Q: What does HSE06 give for GaBa₅ (P4/mmm)?
A: The N(E) within ~0.2 eV of EF is 1.001 states/eV per atom.

Q: What does BEEF-vdW give for InMn₂WB₄ (Pmmm)?
A: The N(E) within ~0.2 eV of EF is 0.445 states/eV per atom, the electron spin polarization in an energy window around EF is -25.91 % and the highest spin magnetic moment among all atomic sites is 1.619 μ_B.

Q: What does mBEEF give for Hf4Mo (R-3m)?
A: The N(E) within ~0.2 eV of EF is 0.817 states/eV per atom.

Q: What does OFR2 give for Cu₄AgRu₂ (R3m) (under biaxial strain of +2.25% in the (0001) plane)?
A: The N(E) within ~0.2 eV of EF is 0.888 states/eV per atom.

Q: What does LDA give for ScPt5As (P4/mmm)?
A: The N(E) within ~0.2 eV of EF is 0.244 states/eV per atom.

Q: What does HISS give for AuV₂ (C2/m) ((100) in-plane biaxial strain of +1%, no out-of-plane cell relaxation)?
A: The N(E) within ~0.2 eV of EF is 0.514 states/eV per atom, the E_strained − E_unstrained is 3.664 meV per atom and the mean in-plane stress σ∥ (positive = tensile) is 4.047 GPa.

Q: What does BEEF-vdW give for NiAs-type titanium(II) sulfide?
A: The N(E) within ~0.2 eV of EF is 0.645 states/eV per atom and the mean Fermi speed is 2.562 10⁵ m/s.

Task: estimate the r²SCAN result for Ga₂Mo₂C (P6₃/mmc).
Answer: N(E) within ~0.2 eV of EF 0.389 states/eV per atom

Task: estimate the AM05 result for Cu₂Ni₅Ru (P6̄m2) (under 10 GPa).
Answer: N(E) within ~0.2 eV of EF 1.617 states/eV per atom, electron spin polarization in an energy window around EF -62.36 % and highest spin magnetic moment among all atomic sites 0.614 μ_B

Q: What does vdW-DF2 give for ZnRh₂Nb (Fm3̄m)?
A: The N(E) within ~0.2 eV of EF is 0.934 states/eV per atom and the mean Fermi speed is 2.407 10⁵ m/s.

Task: estimate the r²SCAN result for Fe5B2 (Cmmm).
Answer: N(E) within ~0.2 eV of EF 0.359 states/eV per atom, electron spin polarization in an energy window around EF -0.38 %, highest spin magnetic moment among all atomic sites 2.864 μ_B and μ_orb of the most magnetic element 0.035 μ_B

Task: estimate the MS-PBEl result for Ti₃SnC₂Se₂ (P3m1).
Answer: N(E) within ~0.2 eV of EF 0.343 states/eV per atom

Q: What does vdW-DF3-opt2 give for NiNbSi₃ (Cmmm)?
A: The N(E) within ~0.2 eV of EF is 0.506 states/eV per atom.

Task: estimate the r²SCAN+SOC result for WO₂ (tungsten dioxide) (Fm3̄m).
Answer: N(E) within ~0.2 eV of EF 1.400 states/eV per atom

Q: What does LDA give for Co₃Si (P6₃/mmc)?
A: The N(E) within ~0.2 eV of EF is 1.109 states/eV per atom.

Q: What does r²SCAN-L give for La₂CuO₄ (lanthanum cuprate) (I4/mmm) (in the unit cell of Gd₂CuO₄)?
A: The N(E) within ~0.2 eV of EF is 0.121 states/eV per atom.

Task: estimate the PBEsol result for Co4PtFe4 (I4/mmm).
Answer: N(E) within ~0.2 eV of EF 0.884 states/eV per atom, electron spin polarization in an energy window around EF -41.22 % and highest spin magnetic moment among all atomic sites 2.531 μ_B

Task: estimate the LDA result for Ni₅Fe₃ (P4/mmm) (under 9 GPa).
Answer: N(E) within ~0.2 eV of EF 0.836 states/eV per atom, electron spin polarization in an energy window around EF -39.55 % and highest spin magnetic moment among all atomic sites 2.453 μ_B

Task: estimate the rMS-RPBEl result for Rh₅Ge (C2/m).
Answer: N(E) within ~0.2 eV of EF 1.114 states/eV per atom

Task: estimate the r²SCAN result for MgCo2BiO6 (R3) (at 8 GPa).
Answer: N(E) within ~0.2 eV of EF 0.363 states/eV per atom

Task: estimate the r²SCAN result for AuLa₃N₃ (P4/mmm) (+2.25% axial strain along [100] at fixed cross-section).
Answer: N(E) within ~0.2 eV of EF 0.262 states/eV per atom, E_strained − E_unstrained 5.597 meV per atom and uniaxial stress (+ tensile, − compressive) 4.235 GPa

Q: What does PBEsol give for Al₃Ni₂CoRu₂ (R3m) (uniaxially strained by +1% along [11̄00])?
A: The N(E) within ~0.2 eV of EF is 0.767 states/eV per atom, the electron spin polarization in an energy window around EF is -48.53 %, the highest spin magnetic moment among all atomic sites is 1.682 μ_B, the E_strained − E_unstrained is 0.848 meV per atom and the uniaxial stress (+ tensile, − compressive) is 2.149 GPa.

Q: What does r²SCAN give for CoPt₂AuGe₂ (P6̄m2)?
A: The N(E) within ~0.2 eV of EF is 0.623 states/eV per atom, the second-order elastic constant C11 is 167.5 GPa, the second-order elastic constant C12 is 241.3 GPa, the second-order elastic constant C13 is 148.5 GPa, the second-order elastic constant C33 is 213.8 GPa and the second-order elastic constant C44 is 6.49 GPa.

Task: estimate the AM05 result for PtRh₆Cr (P4/mmm).
Answer: N(E) within ~0.2 eV of EF 1.169 states/eV per atom, electron spin polarization in an energy window around EF 9.33 % and highest spin magnetic moment among all atomic sites 1.134 μ_B

Task: estimate the LDA result for PbGe3C2 (P3m1) (-2.25% biaxial strain in the (11-20) plane).
Answer: N(E) within ~0.2 eV of EF 0.130 states/eV per atom

Task: estimate the PBEsol result for Ge₅Si₄C (Imm2) ((001) in-plane biaxial strain of +3%, no out-of-plane cell relaxation).
Answer: N(E) within ~0.2 eV of EF 0.092 states/eV per atom, E_strained − E_unstrained 20.87 meV per atom and mean in-plane stress σ∥ (positive = tensile) 5.539 GPa

Task: estimate the r²SCAN-L result for Ru₃MoTi₄ (P4/mmm).
Answer: N(E) within ~0.2 eV of EF 0.622 states/eV per atom

Q: What does BEEF-vdW give for PtCo₃Fe₄ (I4/mmm)?
A: The N(E) within ~0.2 eV of EF is 0.800 states/eV per atom, the electron spin polarization in an energy window around EF is -67.64 % and the highest spin magnetic moment among all atomic sites is 2.744 μ_B.

Q: What does LAK give for ZrNbCN (Pmma) (+1% biaxial strain in the (001) plane)?
A: The N(E) within ~0.2 eV of EF is 0.242 states/eV per atom, the E_strained − E_unstrained is 4.060 meV per atom and the mean in-plane stress σ∥ (positive = tensile) is 5.779 GPa.

Q: What does PBEsol give for DyCsO₂ (R3̄m) (remark: doubtful: the average over energy may be far from the value at the Fermi level itself, and can even change the other way)?
A: The N(E) within ~0.2 eV of EF is 1.281 states/eV per atom.

Task: estimate the PBEsol result for NiAs-type SnIr (P6₃/mmc) (under 6 GPa).
Answer: N(E) within ~0.2 eV of EF 0.372 states/eV per atom and mean Fermi speed 8.153 10⁵ m/s

Task: estimate the WC result for LuAgSi (P-62m).
Answer: N(E) within ~0.2 eV of EF 0.152 states/eV per atom